First-principles data

1. monoclinic Ga2O3, O self-interstitial, ground-state structure at each charge state q: HSE06 (remark: it may have changed its form; not checked against measurements) (0/-2) charge transition level above the VBM at -2% biaxial strain in the (001) plane 3.228 eV, (0/-2) charge transition level above the VBM at +2% biaxial strain in the (001) plane 3.149 eV